## clean TiC(100) with adsorbed CO, non-dissociative adsorption, θ = 0.82 nm⁻²
r2SCAN+rVV10 results
shortest bond from adsorbate C to surface C: 1.31 Å
largest change in C-O bond length on adsorption: 0.050 Å